Simulation summary

With PBE0-D3(BJ)//ωB97X-D3(BJ), we obtain for the gas-phase reaction W(CO)5(C4H8O) → W(CO)5 + C4H8O (thf: tetrahydrofuran) (remark: not checked against measurements) a ΔE_diss(0 K) of 1.26 eV. Calculations on the reaction Ir(C2H4)2(acac)* → Ir(CH3C(O)CC(CH3)O)(C2H4)2* + H* on Ir(211) precovered with 2.2 B per nm² (1.82 nm² cell, acac: acetylacetonate) with RPBE//rev-vdW-DF2 yield a transition-state energy relative to the gas-phase reactant of 0.29 eV and a TS energy shift, covered minus clean surface, gas-referenced of 0.19 eV.